crystal, symmetry, theory, result
K2CaInSb2, Ibam, r²SCAN+rVV10, interband ε2 (0.5 eV) 1.9; interband ε2 (0.75 eV) 0.89; interband ε2 (1 eV) 3.7; interband ε2 (1.25 eV) 7.7; interband ε2 (1.5 eV) 5.9; interband ε2 (2 eV) 8.3
orthorhombic Ti4Ir3Pd, "Pmma, no. 51", DFT (r2SCAN), interband ε2 (3 eV) 20; interband ε2 (5 eV) 13
NiPtTe3, R-3m, r²SCAN+rVV10, interband ε2 (0.5 eV) 53; interband ε2 (0.75 eV) 57; interband ε2 (1 eV) 43; interband ε2 (1.25 eV) 31; interband ε2 (1.5 eV) 26; interband ε2 (2 eV) 21
Sr2MnPtO6, I4/m, r²SCAN+U, interband ε2 (3 eV) 3.4; interband ε2 (5 eV) 4.2
tetragonal Sr5Zn4In, "P4/mmm, no. 123", DFT (r2SCAN), interband ε2 (3 eV) 4.1; interband ε2 (5 eV) 4.8
monoclinic Mg8PtGe2, "C2/m, no. 12", DFT (r2SCAN), interband ε2 (3 eV) 16; interband ε2 (5 eV) 4.3
Ni3Sn-type LaAl3, P63/mmc, DFT (r2SCAN), interband ε2 (3 eV) 14; interband ε2 (5 eV) 9.5
monoclinic Au5Ge2Sb2, "C2/m, no. 12", DFT (r2SCAN), interband ε2 (0.5 eV) 94; interband ε2 (0.75 eV) 61; interband ε2 (1 eV) 44; interband ε2 (1.25 eV) 35; interband ε2 (1.5 eV) 31; interband ε2 (2 eV) 20